Formula  Space group  Case  Functional  Computed smallest direct gap [eV]
NbSiC₂  Pmn2₁  (100)-oriented surface, film thickness 6.3 Å  HSE06  0.655
ordered Cd₀.₈Hg₀.₂Se  R3m  -  HSEsol  0.822